Calculated properties

interstitial H atom in the vicinity of the a-ZrO2/a-Al2O3 interface, 1.9 Å inside a-ZrO2 from interface 2, coordinated by 1 O (q = +1) or 2 Zr (q = -1) | HSE (remark: one site in one model; shallow levels aren't counted) | stable charge state at the a-ZrO2 VBM 1 e | stable charge state with the Fermi level at the conduction band minimum of a-ZrO2 -1 e